Ti2Pt2Pd (P4/mbm), neutral H_i, 30-atom cell, from the pure elements / DFT-LDA (remark: doubtful: it includes the strain energy of another functional's geometry) / defect formation enthalpy ΔHf -0.39 eV
Mg2PtPd3 (Cmmm) / PET-OMat-S (machine-learned potential) / E_form -0.59 eV per atom